First-principles data

- GeSiCSn (space group #156), (11-20) surface, d_slab = 3.7 Å: PBE surface formation energy 0.69 J/m2
- half-Heusler SnNiHf (space group #216), (110) surface, d_slab = 6.5 Å: PBE electron work function 4.29 eV
- SiWN2 (space group P3m1), (11-20) surface, 7.2 Å film: MACE-MPA-0 (machine-learned potential) surface formation energy 1.80 J/m2
- IrO2 (space group P42/mnm), neutral O vacancy, 24-atom cell: PBEsol density of states within about 0.4 eV of the Fermi energy 0.490 states/eV per atom
- Al2PAs (space group #160): PBEsol average electron effective mass 0.31 m_0
- Al5GaP2As4 (space group #8), (010) surface, d_slab = 12.0 Å: PBE average nearest-neighbor distance 2.405 Å, separation of the film's two opposite outermost atomic planes 10.68 Å, closest atom–atom distance 2.342 Å
- MnLiAs (space group #129), (100) surface, d_slab = 3.8 Å: PBEsol (remark: not the ground state) electron work function 3.40 eV
- TaVP2 (space group C2), Fe substituting for V (site 2 of 2), 16.7% Fe: PBEsol lattice parameter along the a axis 4.576 Å, b lattice parameter 10.97 Å, c 7.172 Å, average distance from the impurity site to the 6 nearest atoms 2.407 Å, lattice volume change on a per-atom basis -0.416 %
- B2 AlNi (space group Pm-3m), Zn substituting for Al, 1 in 16: PBEsol substitution energy 0.78 eV
- Ga3P2As (space group #119), (100) surface, d_slab = 5.8 Å: PW91 ionization potential 5.13 eV
- rutile HfO2 (space group #136), nitrogen substitutional on oxygen, with 12.5% nitrogen: PBEsol net spin magnetisation per cell 1 Bohr magnetons
- SiGeO4 (space group #109), (110) surface, d_slab = 6.5 Å: PBEsol calculated energy gap 3.00 eV
- ZrHfN2 (space group #12), (010) surface, d_slab = 6.5 Å: r2SCAN electron work function 3.23 eV
- WZrGe2Si2 (space group #38), (010) surface, d_slab = 7.1 Å: r2SCAN+D3(BJ) (remark: doubtful: it includes the strain energy of another functional's geometry) surface formation energy 1.90 J/m2
- 2H-NbS2 (space group P63/mmc), sheet, 2 layers: PBE+SOC electron work function 6.10 eV
- NiFe, (001) film, about 8 Å thick ({311} on the underlying cubic axes): PBEsol magnetic moment per atom 1.71 μ_B/atom